PBEsol run on anatase cell of 8 TiO2 units with 1 In and 1 Ta occupying Ti positions, lowest-energy configuration found, relaxed to zero stress, space group P2, parent anatase axes with a ≤ b, single domain at 0 K and constant strain (remark: the same calculation in r2SCAN+rVV10 missed its lab check; functionals disagree on whether it's polar; the cell is polar, so this may be a frozen ferroelectric's response; its symmetry isn't settled) finished: ΔD/(ε0 ΔE) along b between E = ±1 MV/cm = 96.9, ΔPb at 1 MV/cm (stiffer polarity) = 7.02 μC/cm², volumetric capacitive energy density at 1 MV cm⁻¹ along b, for the field sign giving the smaller induced polarization = 2.97 J/cm³, induced polarisation along the b axis at 1 MV/cm (softer polarity) = 9.96 μC/cm², energy-storage density W at E = 1 MV/cm (E ∥ b, softer polarity) = 3.05 J/cm³
LC-ωPBE-D3(BJ)/SMD//B3LYP-D4 with no outer waters and a literature proton hydration energy run on the aqueous equilibrium [In(C6H5O7)(H2O)3] ⇌ [In(C6H5O7)(OH)(H2O)2]⁻ + H⁺, ligand, in any protonation state: citrate (remark: the same calculation in ωB97M-V/SMD missed its lab check; the method's mean absolute error on like measurements is 4.1 log units) finished: pK_a at 25 °C = 5.9
r²SCAN molecular dynamics run on 1L-MoS2, one impact of a neutral 25 eV He atom, incident along the normal, aimed at a point 0.1 Å from the highest Mo atom, on a line that passes 1.77 Å from S at the top and 1.80 Å from S at the top, slab at 0 K, depths below the host's highest atom, negative above it (remark: one trajectory, not a mean) finished: distance from the impinging particle to its closest neighbor after 0.4 fs of simulation time = 2.96 angstrom, distance from the impinging particle to its closest neighbor after 2.3 fs of simulation time = 2.47 angstrom, distance from the impinging particle to its closest neighbor after 4.2 fs of simulation time = 2.07 angstrom, distance from the impinging particle to its closest neighbor after 6.1 fs of simulation time = 1.83 angstrom, distance from the impinging particle to its closest neighbor after 8.3 fs of simulation time = 1.35 angstrom, distance from the impinging particle to its closest neighbor after 10.2 fs of simulation time = 0.99 angstrom
r²SCAN run on N on O's site in amorphous In-Ga-Zn oxide (In:Ga:Zn = 5:1:3), charge +1, as N bonded to an O, with O bonded to Ga at 1.82 Å, In at 2.20 Å, and N bonded to Zn at 1.96 Å, In at 2.19 Å, In at 2.19 Å (remark: a learned potential made the glass) finished: O–N bond distance = 1.475 angstrom, highest harmonic wavenumber of the defect with the host atoms frozen = 924 1/cm, Bader partial charge on that oxygen = -0.94 e, Bader partial charge on that nitrogen = -0.81 e
TASK on r²SCAN geometries run on 4H-SiC (P63mc) with Sb on 2.78% of the C sites (1.3×10²¹ cm⁻³), periodic array of neutral dopants, site beside 4 Si (hexagonal), at the undoped r2SCAN lattice, site symmetry 3m, no spin-orbit coupling (remark: not checked against measurements; another form is close in energy, and other methods may prefer it) finished: change in CBM energy due to doping, with the host atom cores as reference = -0.227 eV, Bloch character retained by the conduction band edge = 91 %, Sb contribution to the conduction band minimum = 5.6 %
r²SCAN run on TiAl [P4/mmm], slip by 1/6[11-2] on (111), under 3% tensile strain along the plane's normal, counting the work against that constant stress (remark: not checked against measurements; a lower, probably false magnetic state was set aside) finished: γ_usf with in-plane atomic positions held fixed and relaxation along the plane normal = 296 mJ/m², normalised shear displacement at the peak of the γ-line, out-of-plane relaxation only = 0.68, GSFE at full slip (normal relaxation only) = 211 mJ/m²
a mean-field microkinetic model on rev-vdW-DF2 (worse than guessing on published processes) run on thermal ALD of RuSi on Ru/Si-terminated CsCl-type RuSi(110) from Ru(C6H6)(chd), then SiCl4, then H2, doses: 10 Pa for 2 s then 100 Pa for 10 s then 100 Pa for 10 s, with 5 s purges, chd: 1,3-cyclohexadiene (remark: this model missed its lab check; growth from the precursor alone may be false; the model has no sink for the precursor's carbon, so any that stays limits growth; some by-products' volatility is assumed; self-limited growth) finished: net Ru growth per cycle at 400 °C = 0.81 atoms/nm², net Si growth per cycle at 400 °C = 0.88 atoms/nm²
RPBE on rescaled rev-vdW-DF2 geometries run on Nb_Mo defect 4.4 Å below the Mo(110) surface (remark: the same calculation in rev-vdW-DF2 missed its lab check on pure metals) finished: substitution energy of Nb for Mo relative to bulk Nb and bulk Mo = -0.39 eV